{"formula": "Sn2MgPb2Te5", "sg": "R-3m, rhombohedral", "xc": "GGA-PBEsol", "formation energy from the elements [eV/atom]": -0.41}
{"formula": "cubic titanium disulfide", "xc": "MACE-MPA-0 (machine-learned potential)", "formation energy from the elements [eV/atom]": -1.26, "measured": "TiS2 (P-3m1): formation enthalpy = -400.8 kJ/mol (298.15 K)"}
{"formula": "AlIn3Sc2N6", "sg": "P3m1, trigonal", "xc": "r²SCAN", "formation energy from the elements [eV/atom]": -0.88}
{"formula": "ZnPb2Ge2O7", "sg": "P-421m, tetragonal", "xc": "MACE-MPA-0 (machine-learned potential)", "formation energy from the elements [eV/atom]": -1.66}
{"formula": "TiMg6O8", "sg": "Fm-3m, cubic", "xc": "TM", "formation energy from the elements [eV/atom]": -2.89}
{"formula": "VMgS2", "sg": "C2/m, monoclinic", "xc": "GGA-PBEsol", "formation energy from the elements [eV/atom]": -1.08}
{"formula": "carbon diselenide", "sg": "Cmce, orthorhombic", "xc": "SevenNet-0 (machine-learned potential)", "remark": "doubtful: it includes the strain energy of another functional's geometry", "formation energy from the elements [eV/atom]": 0.66}
{"formula": "Ge3Pb5", "sg": "Fmm2, orthorhombic", "xc": "WC", "remark": "doubtful: it includes the strain energy of another functional's geometry", "formation energy from the elements [eV/atom]": 0.28}